When aqueous [WO2(C6H5O3)(OH)(H2O)] (octahedral, singlet, ligand bound by 1 carbonyl O and 1 phenolic O; ligand, in any protonation state: maltolate) is calculated with B3LYP-D4/C-PCM with 12 explicit outer waters, the mean bond length from W to the ligand's phenolic O is 2.029 Å, the mean bond length from W to the ligand's carbonyl O is 2.221 Å, the mean W=O distance is 1.742 Å, the d_avg(W–OH) is 1.925 Å, the average tungsten–water bond length is 2.307 Å and the n_HB donated to outer-shell waters is 3.